Au_C in 4H-CSi (4H polytype, hexagonal (h) C site, charge +3) was studied in DFT-r2SCAN, where its distance from Au to Si (the 3 nearest Si) equals 2.30 Å, its stretching force constant between Au and Si (the 3 nearest Si) equals 11.4 eV/Å², its distance from Au to Si (the 4th nearest Si) equals 2.32 Å and its stretching force constant between Au and Si (the 4th nearest Si) equals 10.6 eV/Å². HBr on the 2×1 Si(100) surface, each dimer half OH- and half H-terminated, with the OH ends all on one side of the row (coverage 0.85 per nm², intact) was studied in RPA@PBEsol//r²SCAN+rVV10 (remark: not checked against measurements; at best metastable, as a reacted form is lower in r2SCAN+rVV10), where its adsorption energy (negative if bound) equals -0.27 eV. Al13Rh4 (space group C2/m, monoclinic) was studied in rev-vdW-DF2 (remark: not checked against measurements), where its harmonic free energy of formation at 200 °C equals -0.593 eV/atom, its harmonic free energy of formation at 300 °C equals -0.592 eV/atom and its harmonic free energy of formation at 400 °C equals -0.591 eV/atom. the reaction HfHF2(g) + e⁻ → HfHF⁺(g) + F⁻(g) + e⁻ was studied in ωB97M-V//ωB97X-D3(BJ) (remark: not checked against measurements), where its thermochemical threshold energy at 0 K equals 10.84 eV. Within HSE06 on r²SCAN geometries, an In atom (bonded to 5 O; to 4 O without the defect; 2.72 Å from the defect) at interstitial H (charge -1; as a hydroxyl; nearest metals Zn at 2.4 Å, In at 2.7 Å, Ga at 3.0 Å, Zn at 3.4 Å and Zn at 4.0 Å) in low-density amorphous InGaZnO4 (4.75 g/cm³) (remark: such values missed their lab check, which had only other elements; a learned potential made the glass; metals trap two of the electrons, and in HSE06 such forms are almost never as stable as charge +1; includes a lasting rearrangement of the glass) is found to have a quadrupole coupling C_Q of ¹¹⁵In of -170 MHz. Within r²SCAN+rVV10 with HSE06 band edges, interstitial O in AlSb (space group F-43m) (with the pure elements as reservoirs) (remark: a lower state may be missing; not checked against measurements) is found to have a formation energy with Fermi level in mid gap of -2.41 eV and a most stable charge with Fermi level in mid gap of -2 e. gaseous Cu(dmap)2⁺ (singlet, cation of: bis(1-dimethylamino-2-propoxo)copper) was studied in ωB97X-D3(BJ), where its Cu-O distance (center to ligand) equals 1.787 Å, its Cu-N distance (center to ligand) equals 1.927 Å, its N-Cu-N angle equals 178 degrees, its smallest N-Cu-O angle equals 89 degrees, its largest N-Cu-O angle equals 91 degrees and its O-Cu-O angle equals 179 degrees. w-BeO:Mg with Mg at 8.33% of cation sites (stress-free, one quasi-random Be44Mg4O48 cell, single domain) was studied in DFT (LDA) (remark: not checked against measurements), where its elastic constant C11 equals 412 GPa, its elastic constant C12 equals 138 GPa, its elastic constant C13 equals 112 GPa, its elastic constant C33 equals 420 GPa and its elastic constant C44 equals 129 GPa.